crystal, symmetry, system, functional, theoretical E_gap [eV]
tetragonal intermetallic TiRu3Al2, No. 123, "(101) facet, 11.4 Å thick layer", HSE06, 0.00